DFT results

Q: What does SCAN+rVV10 give for Hf2PSe (space group R3m, rhombohedral)?
A: The DOS near E_F (about ±0.4 eV) is 0.537 states/eV per atom.

Task: estimate the r2SCAN result for the Hf-Nb-Rh-Zn compound Hf15NbRh4Zn4 (space group I4mm, tetragonal).
Answer: DOS near E_F (about ±0.4 eV) 0.598 states/eV per atom

Task: estimate the r2SCAN+SOC result for Ag3BiSe4 (space group Pmn21).
Answer: DOS near E_F (about ±0.4 eV) 0.491 states/eV per atom

Q: What does optB88-vdW give for a Sb-on-Ni substitution (Sb(Ni)) in L12 Ni3Ge (space group Pm-3m, cubic) (Sb doping level: 16.7%)?
A: The DOS near E_F (about ±0.4 eV) is 0.607 states/eV per atom.

Task: estimate the PBEsol result for a Lu-on-Y substitution (Lu(Y)) in LaYGe3 (lanthanum yttrium germanide) (space group C2/c, monoclinic) (substitution level 1/6).
Answer: DOS near E_F (about ±0.4 eV) 0.514 states/eV per atom

Q: What does HSE06 give for the Au-Cu-In compound Au9CuIn2 (space group P4/mmm, tetragonal)?
A: The DOS near E_F (about ±0.4 eV) is 0.264 states/eV per atom.

Q: What does r2SCAN+SOC give for an Al-on-Ga substitution (Al(Ga)) in Zr-Au-Ga compound Zr6AuGa (space group Pm-3, cubic) (substitution level 1/4)?
A: The DOS near E_F (about ±0.4 eV) is 0.866 states/eV per atom.

Q: What does HSE06 give for Sb substituting for Pb in Y3PbC (space group Pm-3m) (1 in 8)?
A: The DOS near E_F (about ±0.4 eV) is 0.398 states/eV per atom.

Task: estimate the r2SCAN result for a Pt-on-Co substitution (Pt(Co)) (next to 1 Co, 2 Fe, 7 Ni and 2 Pd) in Fe-Co-Pd-Ni compound Fe3Co3PdNi9 (space group Pm, monoclinic) (substitution level 1/6).
Answer: DOS near E_F (about ±0.4 eV) 0.797 states/eV per atom, spin polarization around the Fermi energy -66.40 %, total spin moment m_s of the cell 40.97 Bohr magnetons and maximum local spin moment 3.144 Bohr magnetons

Q: What does HSEsol give for a neutral Cr vacancy (site 1 of 4) in Ta3Cr8Ga (space group P3m1) (36-atom cell)?
A: The DOS near E_F (about ±0.4 eV) is 0.506 states/eV per atom.

Task: estimate the PBEsol result for a neutral Zr-on-Nb antisite in Zr3Nb2Ge3 (space group P63/mcm) (32-atom cell).
Answer: DOS near E_F (about ±0.4 eV) 0.590 states/eV per atom

Q: What does PBEsol give for Co5PtNi2 (space group Cm)?
A: The DOS near E_F (about ±0.4 eV) is 1.129 states/eV per atom, the spin polarization around the Fermi energy is -61.27 % and the maximum local spin moment is 1.763 Bohr magnetons.

Task: estimate the PBEsol result for a neutral missing Ga atom (V(Ga)) in Hf4ZnGaN2 (hafnium zinc gallium nitride) (space group P-6m2, hexagonal) (32-site supercell).
Answer: DOS near E_F (about ±0.4 eV) 0.425 states/eV per atom

Q: What does r2SCAN+rVV10 give for neutral Te on the Mo site (Te(Mo)) (site 2 of 3) in Mo6MnTe6 (molybdenum manganese telluride) (space group C2/m, monoclinic) (26-site supercell) (remark: not the ground state)?
A: The DOS near E_F (about ±0.4 eV) is 0.326 states/eV per atom, the spin polarization around the Fermi energy is 1.09 %, the total spin moment m_s of the cell is 8.817 Bohr magnetons and the maximum local spin moment is 4.449 Bohr magnetons.

Task: estimate the r2SCAN result for neutral Ni on the P site (Ni(P)) in Ni2PO5 (space group Fddd, orthorhombic) (32-site supercell).
Answer: DOS near E_F (about ±0.4 eV) 0.291 states/eV per atom, spin polarization around the Fermi energy -3.87 %, total spin moment m_s of the cell 1.337 Bohr magnetons and maximum local spin moment 1.390 Bohr magnetons

Task: estimate the PBEsol result for a neutral missing Zn atom (V(Zn)) (site 2 of 4) in Ag-Zn-Ga compound AgZn7Ga4 (space group P-3m1, trigonal) (48-site supercell).
Answer: DOS near E_F (about ±0.4 eV) 0.328 states/eV per atom